Simulation summary

MnSe (#194) by PBEsol (remark: not the ground state) -> elastic stiffness coefficient c12 36.20 GPa, elastic stiffness coefficient c13 25.76 GPa, elastic stiffness coefficient c33 82.38 GPa, elastic stiffness coefficient c44 39.18 GPa, maximum atom-resolved spin moment 3.544 Bohr magnetons, Poisson's ratio (Hill) 0.229